Calculated properties

r2SCAN+rVV10 predicts that Mg_Al at the 180° (10-10) domain wall in wurtzite AlN (the zigzag inversion boundary IDB*, charge -1, one defect per 93 Å² of wall) has a d_min(Mg) at the lowest-energy domain-wall site of 1.99 Å, a q_Bader(Mg) at the most stable domain-wall site of 1.69 e, a shortest bond distance around Mg in the more stable domain of 2.01 Å and a net atomic charge of Mg from Bader analysis, preferred domain of 1.69 e.